Simulation summary

LDA run on TiZrHf2Se8 (C2/m, #12), ultrathin sheet, 2 monolayers finished: electron affinity χ = 5.58 eV
HSE06 run on SnAg2RaS4(010) (I222, #23), 3.6 Å slab finished: electron affinity χ = 3.44 eV
HSEsol run on WTl2Cl4Br2(110) (C2/m, #12), 11.4 Å slab (remark: doubtful) finished: electron affinity χ = 4.72 eV
mBEEF run on Mg2C3 (magnesium sesquicarbide) (C2/m, #12), (100)-oriented surface, 4.7 Å slab finished: electron affinity χ = 2.69 eV
TPSS run on BaSrZr2O6 (I-42m), (100) surface, 5.8 Å film finished: electron affinity χ = 1.17 eV
PBEsol+D3(BJ) run on SrTlO2Br (P21/m), (010) surface, 4.4 Å film finished: electron affinity χ = 3.32 eV
r2SCAN run on BeCs2O2(010) (C2/m, #12), 8.8 Å slab finished: electron affinity χ = 0.78 eV
PBEsol run on ScYRb2S4, (11-20) surface slab, about 8 Å thick, with potassium in place of the outermost rubidium finished: electron affinity χ = 2.48 eV
mTASK run on MgTiO3 (magnesium titanate) (P-1, #2), (001)-oriented surface, 10.1 Å slab finished: electron affinity χ = 2.26 eV
HSEsol run on HgAgRbSe2(010) (C2/m, #12), 6.6 Å slab finished: electron affinity χ = 2.96 eV
r2SCAN run on GaCaI3(110) (C2/m, #12), 6.5 Å slab finished: electron affinity χ = 2.80 eV
SCAN+rVV10 run on BeAg2I4 (I-42m), (101) surface, 11.2 Å film finished: electron affinity χ = 3.20 eV